Computed values

According to r2SCAN+rVV10, rhombohedral NaAgHg2F6 (space group No. 146) has a formation energy per atom of -1.8 eV/atom. At the r2SCAN+rVV10 level, cubic CsVCl3 (space group No. 221) shows a formation energy per atom of -2.0 eV/atom. At the r2SCAN meta-GGA level, monoclinic WNiIr (space group No. 11) shows a formation energy per atom of -0.1 eV/atom. At the r2SCAN meta-GGA level, cubic Laves phase YbIr2 shows a formation energy per atom of -0.7 eV/atom.